{"compound": "C9H5N", "space_group": "P-1, No. 2", "method": "r²SCAN+rVV10", "closest C–H contact distance [Å]": 1.08, "first-neighbor distance r(C–C) [Å]": 1.21, "closest C–N contact distance [Å]": 1.34}
{"compound": "YHfZr2P4", "space_group": "P2/m, No. 10", "method": "r2SCAN meta-GGA", "ΔHf [eV/atom]": -1.55}
{"compound": "BaMo2TeO9", "space_group": "P2_1, No. 4", "method": "r2SCAN meta-GGA", "bulk modulus divided by modulus of rigidity": 1.90, "compressional wave velocity [km/s]": 4.23, "shear-wave speed cs [km/s]": 2.35, "mean acoustic wave velocity [km/s]": 2.62, "Debye temperature θD [K]": 322, "κL,min [W m-1 K-1]": 0.85}
{"compound": "In(SeO3)F", "space_group": "P2_1/m, No. 11", "method": "r2SCAN meta-GGA", "Vzz(In) [×10²¹ V/m²]": 4.01, "asymmetry parameter η of the In EFG tensor": 0.56, "In quadrupolar coupling magnitude [MHz]": 74.8, "highest ν_NQR(In) [MHz]": 12.1, "Vzz(Se) [×10²¹ V/m²]": -34.3, "asymmetry parameter η of the Se EFG tensor": 0.16}
{"compound": "Ca2Ni2Ga3", "space_group": "C2/m, No. 12", "method": "r2SCAN meta-GGA", "R(450 nm) [%]": 49, "R(550 nm) [%]": 52, "R(633 nm) [%]": 51, "R(650 nm) [%]": 51}
{"compound": "C6H12N2S2", "space_group": "P21/c", "method": "r²SCAN+rVV10", "effective mass of holes in the b direction [mₑ]": 1.4, "hole effective mass at 6° from the c* axis [mₑ]": 2.7, "m* of holes at 6° from the a-axis [mₑ]": 3.5}
{"compound": "Ba2Rh3PtSb4", "space_group": "P-4m2, No. 115", "method": "r2SCAN meta-GGA", "CIE L*": 72, "colour parameter a*": -1, "CIE 1976 b* coordinate": 13, "C* (CIELAB color)": 13}
{"compound": "CsRh3S5", "space_group": "C2/m, No. 12", "method": "r2SCAN meta-GGA", "Bader volume averaged over Cs sites [Å³]": 32.8, "Bader volume averaged over Rh sites [Å³]": 14.2, "Bader volume averaged over S sites [Å³]": 20.7}